Relaxed structures from a DFT study of these cases:
- a 2-atom In cluster on bare Si(100), with buckled dimers (p(2×2))
- a single In adatom on bare Si(100), with buckled dimers (p(2×2))
- a 3-atom In cluster on bare Si(100), with buckled dimers (p(2×2))
- a 4-atom In cluster on bare Si(100), with buckled dimers (p(2×2))
- a 5-atom In cluster on bare Si(100), with buckled dimers (p(2×2))
- a 6-atom In cluster on bare Si(100), with buckled dimers (p(2×2))

They can include metastable forms and reference structures, such as a clean host or a free molecule. Learned potentials proposed many of the starting structures, and made any amorphous part.

A slab (H16In6Si56), relaxed in r2SCAN+rVV10 with the first 32 atoms held:
78
Lattice="10.8715 0 0 0 10.8715 0 0 0 27.7" pbc="T T F"
H 0.814 0.798 2.007
H 6.227 0.815 2
H 1.92 1.904 2.007
H 7.338 1.927 2
H 3.515 3.532 2.007
H 8.969 3.509 2
H 4.622 4.638 2.007
H 10.08 4.621 2
H 6.25 6.233 2.007
H 0.791 6.251 2
H 7.356 7.34 2.007
H 1.903 7.362 2
H 3.533 8.945 2
H 8.951 8.968 2.007
H 4.644 10.056 2
H 10.057 10.074 2.007
Si 0 0 2.928
Si 5.436 0 2.928
Si 2.718 2.718 2.928
Si 8.154 2.718 2.928
Si 0 5.436 2.928
Si 5.436 5.436 2.928
Si 2.718 8.154 2.928
Si 8.154 8.154 2.928
Si 4.077 1.359 4.287
Si 9.513 1.359 4.287
Si 1.359 4.077 4.287
Si 6.795 4.077 4.287
Si 4.077 6.795 4.287
Si 9.513 6.795 4.287
Si 1.359 9.513 4.287
Si 6.795 9.513 4.287
Si 8.134 0.023 5.644
Si 5.462 2.696 5.647
Si 10.826 2.763 5.641
Si 8.191 5.399 5.645
Si 2.695 5.456 5.644
Si 0.022 8.128 5.647
Si 5.434 8.156 5.639
Si 2.724 10.866 5.637
Si 1.333 1.385 6.907
Si 4.071 4.072 6.926
Si 6.82 6.77 6.929
Si 9.518 9.519 6.927
Si 4.081 9.509 7.024
Si 6.822 1.381 7.084
Si 9.508 4.082 7.125
Si 1.337 6.768 7.085
Si 10.811 0.082 8.234
Si 2.636 2.779 8.234
Si 5.488 5.379 8.239
Si 8.211 8.101 8.239
Si 5.423 0.003 8.406
Si 2.715 8.167 8.406
Si 8.173 2.707 8.546
Si 0.012 5.417 8.546
Si 3.958 1.434 9.593
Si 4.114 6.683 9.615
Si 6.907 9.476 9.615
Si 1.285 9.632 9.594
Si 9.68 1.375 9.839
Si 1.343 3.91 9.839
Si 6.711 4.114 9.802
Si 9.476 6.879 9.802
Si 5.981 7.609 10.804
Si 3.202 4.905 10.914
Si 8.684 10.388 10.914
Si 2.156 0.563 10.972
Si 4.877 3.18 10.979
Si 7.667 5.923 10.983
Si 10.409 8.713 10.979
Si 0.422 2.296 11.345
In 4.644 0.897 12.338
In 1.819 8.941 12.338
In 3.787 6.78 12.635
In 6.809 9.805 12.634
In 7.037 6.553 13.496
In 5.126 8.465 14.735

A slab (H16In6Si56), relaxed in PBEsol with the first 32 atoms held:
78
Lattice="10.8715 0 0 0 10.8715 0 0 0 27.7" pbc="T T F"
H 0.814 0.798 2.007
H 6.227 0.815 2
H 1.92 1.904 2.007
H 7.338 1.927 2
H 3.515 3.532 2.007
H 8.969 3.509 2
H 4.622 4.638 2.007
H 10.08 4.621 2
H 6.25 6.233 2.007
H 0.791 6.251 2
H 7.356 7.34 2.007
H 1.903 7.362 2
H 3.533 8.945 2
H 8.951 8.968 2.007
H 4.644 10.056 2
H 10.057 10.074 2.007
Si 0 0 2.928
Si 5.436 0 2.928
Si 2.718 2.718 2.928
Si 8.154 2.718 2.928
Si 0 5.436 2.928
Si 5.436 5.436 2.928
Si 2.718 8.154 2.928
Si 8.154 8.154 2.928
Si 4.077 1.359 4.287
Si 9.513 1.359 4.287
Si 1.359 4.077 4.287
Si 6.795 4.077 4.287
Si 4.077 6.795 4.287
Si 9.513 6.795 4.287
Si 1.359 9.513 4.287
Si 6.795 9.513 4.287
Si 8.137 0.038 5.638
Si 5.467 2.709 5.644
Si 10.841 2.727 5.644
Si 8.171 5.398 5.637
Si 2.714 5.462 5.644
Si 0.043 8.132 5.637
Si 5.394 8.176 5.637
Si 2.722 10.846 5.644
Si 1.323 1.328 6.941
Si 4.113 4.108 6.941
Si 6.754 6.758 6.891
Si 9.554 9.55 6.891
Si 6.814 1.389 7.076
Si 9.494 4.047 7.076
Si 1.393 6.809 7.075
Si 4.044 9.498 7.075
Si 8.154 8.154 8.074
Si 2.719 2.718 8.173
Si 5.454 5.453 8.333
Si 10.855 10.854 8.334
Si 5.436 0 8.393
Si 0.001 5.435 8.393
Si 8.154 2.718 8.546
Si 2.719 8.154 8.543
Si 9.422 6.896 9.538
Si 6.887 9.411 9.538
Si 4.011 1.433 9.628
Si 1.426 4.003 9.628
Si 9.537 1.246 9.835
Si 6.772 4.19 9.835
Si 4.189 6.773 9.832
Si 1.248 9.534 9.832
Si 2.211 0.539 10.905
Si 0.537 2.207 10.918
Si 4.901 3.229 10.918
Si 3.227 4.897 10.906
Si 7.741 6.032 10.994
Si 6.02 7.74 11.004
Si 10.289 8.566 11.004
Si 8.569 10.276 10.993
In 9.988 6.311 12.394
In 6.322 9.995 12.393
In 4.282 1.153 12.629
In 1.156 4.281 12.63
In 1.308 1.296 13.63
In 4.128 4.137 13.63

A slab (H16In6Si56), relaxed in rev-vdW-DF2 with the first 32 atoms held:
78
Lattice="10.8715 0 0 0 10.8715 0 0 0 27.7" pbc="T T F"
H 0.814 0.798 2.007
H 6.227 0.815 2
H 1.92 1.904 2.007
H 7.338 1.927 2
H 3.515 3.532 2.007
H 8.969 3.509 2
H 4.622 4.638 2.007
H 10.08 4.621 2
H 6.25 6.233 2.007
H 0.791 6.251 2
H 7.356 7.34 2.007
H 1.903 7.362 2
H 3.533 8.945 2
H 8.951 8.968 2.007
H 4.644 10.056 2
H 10.057 10.074 2.007
Si 0 0 2.928
Si 5.436 0 2.928
Si 2.718 2.718 2.928
Si 8.154 2.718 2.928
Si 0 5.436 2.928
Si 5.436 5.436 2.928
Si 2.718 8.154 2.928
Si 8.154 8.154 2.928
Si 4.077 1.359 4.287
Si 9.513 1.359 4.287
Si 1.359 4.077 4.287
Si 6.795 4.077 4.287
Si 4.077 6.795 4.287
Si 9.513 6.795 4.287
Si 1.359 9.513 4.287
Si 6.795 9.513 4.287
Si 8.138 0.035 5.651
Si 5.466 2.708 5.656
Si 10.842 2.728 5.656
Si 8.17 5.401 5.651
Si 2.713 5.462 5.656
Si 0.039 8.134 5.651
Si 5.397 8.175 5.651
Si 2.723 10.846 5.656
Si 6.761 6.764 6.92
Si 9.547 9.544 6.921
Si 1.324 1.329 6.959
Si 4.112 4.108 6.959
Si 6.81 1.384 7.099
Si 9.498 4.053 7.099
Si 1.387 6.806 7.099
Si 4.049 9.502 7.099
Si 8.154 8.154 8.133
Si 2.718 2.718 8.2
Si 10.87 5.437 8.442
Si 5.454 5.454 8.358
Si 5.437 10.87 8.442
Si 10.854 10.854 8.359
Si 8.154 2.718 8.568
Si 2.718 8.154 8.568
Si 9.421 6.895 9.611
Si 6.885 9.411 9.612
Si 4.001 1.437 9.676
Si 1.434 3.999 9.676
Si 9.537 1.253 9.87
Si 6.771 4.184 9.869
Si 4.18 6.769 9.869
Si 1.256 9.54 9.871
Si 2.219 0.532 10.978
Si 0.531 2.215 10.976
Si 4.905 3.222 10.975
Si 3.217 4.905 10.976
Si 7.736 6.012 11.064
Si 6.002 7.735 11.074
Si 10.305 8.571 11.072
Si 8.571 10.294 11.063
In 9.98 6.32 12.547
In 6.328 9.989 12.547
In 4.258 1.187 12.787
In 1.18 4.252 12.786
In 1.181 1.171 13.718
In 4.258 4.27 13.713

A slab (H16In6Si56), relaxed in PBEsol with the first 32 atoms held:
78
Lattice="10.8715 0 0 0 10.8715 0 0 0 27.7" pbc="T T F"
H 0.814 0.798 2.007
H 6.227 0.815 2
H 1.92 1.904 2.007
H 7.338 1.927 2
H 3.515 3.532 2.007
H 8.969 3.509 2
H 4.622 4.638 2.007
H 10.08 4.621 2
H 6.25 6.233 2.007
H 0.791 6.251 2
H 7.356 7.34 2.007
H 1.903 7.362 2
H 3.533 8.945 2
H 8.951 8.968 2.007
H 4.644 10.056 2
H 10.057 10.074 2.007
Si 0 0 2.928
Si 5.436 0 2.928
Si 2.718 2.718 2.928
Si 8.154 2.718 2.928
Si 0 5.436 2.928
Si 5.436 5.436 2.928
Si 2.718 8.154 2.928
Si 8.154 8.154 2.928
Si 4.077 1.359 4.287
Si 9.513 1.359 4.287
Si 1.359 4.077 4.287
Si 6.795 4.077 4.287
Si 4.077 6.795 4.287
Si 9.513 6.795 4.287
Si 1.359 9.513 4.287
Si 6.795 9.513 4.287
Si 8.131 0.02 5.641
Si 0.002 2.716 5.636
Si 5.458 2.691 5.644
Si 8.16 5.43 5.631
Si 2.698 5.459 5.641
Si 0.027 8.132 5.644
Si 5.387 8.203 5.638
Si 2.757 10.832 5.642
Si 1.388 1.331 6.926
Si 4.08 4.081 6.923
Si 6.768 6.822 6.897
Si 9.509 9.509 6.923
Si 9.518 4.072 7.009
Si 6.768 1.327 7.077
Si 1.391 6.822 7.077
Si 4.071 9.519 7.122
Si 2.781 2.656 8.238
Si 5.37 5.524 8.222
Si 8.066 8.22 8.223
Si 0.062 10.809 8.238
Si 8.15 2.731 8.382
Si 10.859 5.44 8.382
Si 2.739 8.145 8.541
Si 5.445 10.851 8.541
Si 9.541 1.247 9.589
Si 1.472 4.049 9.588
Si 6.722 4.191 9.566
Si 9.399 6.868 9.566
Si 4.044 1.441 9.803
Si 4.26 6.827 9.828
Si 6.763 9.33 9.828
Si 1.277 9.546 9.803
Si 0.548 2.17 10.763
Si 3.266 4.95 10.867
Si 7.585 6.005 10.922
Si 8.639 10.323 10.867
Si 2.225 0.493 10.981
Si 4.986 3.28 10.966
Si 10.31 8.604 10.966
Si 5.867 7.723 11.355
In 7.299 3.518 12.297
In 10.073 6.29 12.297
In 9.242 1.324 12.579
In 1.395 4.347 12.58
In 1.552 1.166 13.486
In 10.464 3.125 14.626

A slab (H16In6Si56), relaxed in rev-vdW-DF2 with the first 32 atoms held:
78
Lattice="10.8715 0 0 0 10.8715 0 0 0 27.7" pbc="T T F"
H 0.814 0.798 2.007
H 6.227 0.815 2
H 1.92 1.904 2.007
H 7.338 1.927 2
H 3.515 3.532 2.007
H 8.969 3.509 2
H 4.622 4.638 2.007
H 10.08 4.621 2
H 6.25 6.233 2.007
H 0.791 6.251 2
H 7.356 7.34 2.007
H 1.903 7.362 2
H 3.533 8.945 2
H 8.951 8.968 2.007
H 4.644 10.056 2
H 10.057 10.074 2.007
Si 0 0 2.928
Si 5.436 0 2.928
Si 2.718 2.718 2.928
Si 8.154 2.718 2.928
Si 0 5.436 2.928
Si 5.436 5.436 2.928
Si 2.718 8.154 2.928
Si 8.154 8.154 2.928
Si 4.077 1.359 4.287
Si 9.513 1.359 4.287
Si 1.359 4.077 4.287
Si 6.795 4.077 4.287
Si 4.077 6.795 4.287
Si 9.513 6.795 4.287
Si 1.359 9.513 4.287
Si 6.795 9.513 4.287
Si 10.867 2.722 5.648
Si 8.161 5.429 5.646
Si 5.393 8.197 5.649
Si 8.133 0.019 5.653
Si 5.458 2.694 5.66
Si 2.699 5.457 5.653
Si 0.025 8.131 5.66
Si 2.754 10.835 5.651
Si 1.382 1.336 6.941
Si 4.081 4.085 6.949
Si 6.772 6.818 6.924
Si 9.505 9.508 6.949
Si 9.516 4.073 7.042
Si 6.782 1.335 7.101
Si 1.383 6.808 7.101
Si 4.072 9.517 7.131
Si 2.771 2.662 8.264
Si 5.378 5.518 8.265
Si 8.071 8.211 8.265
Si 0.056 10.818 8.264
Si 8.158 2.734 8.44
Si 10.855 5.431 8.44
Si 2.74 8.136 8.554
Si 5.453 10.85 8.554
Si 6.726 4.195 9.639
Si 9.393 6.863 9.638
Si 9.566 1.258 9.661
Si 1.46 4.024 9.661
Si 4.046 1.432 9.816
Si 1.286 9.543 9.815
Si 4.25 6.828 9.868
Si 6.762 9.34 9.867
Si 0.566 2.152 10.894
Si 3.249 4.955 10.924
Si 8.635 10.341 10.924
Si 2.272 0.446 11.025
Si 4.967 3.27 11.007
Si 7.582 6.007 11.017
Si 10.319 8.621 11.006
Si 5.838 7.752 11.417
In 7.234 3.515 12.455
In 10.076 6.354 12.453
In 9.208 1.295 12.742
In 1.424 4.381 12.742
In 1.765 0.951 13.609
In 10.682 2.908 14.831
